Calculated properties

When a-Al0.9Sc0.1O1.5 on GaN is calculated with r²SCAN (remark: a learned potential made the glass), the mass density of the insulator is 3.151 g/cm³ and the insulator's high-frequency relative permittivity ε_∞ is 2.894.